DSH run on magnesium metastannate [P21/m], -2.4% [010] uniaxial strain finished: theoretical minimum vertical band gap = 6.120 eV
LDA run on Pb2TaO4 [I4/mmm], P = 2 GPa finished: V/N = 14 Å³ per atom
PBEsol run on CuAlSeS [Pm] finished: aggregate shear-wave velocity VS = 1.407 km/s, ΘD (elastic) = 162.8 K
PBEsol+D3 run on barium hexafluorostannate [Fm-3m], -0.8% equibiaxial strain in (001) finished: lowest zone-centre optic mode frequency (negative when imaginary) = -64.58 cm⁻¹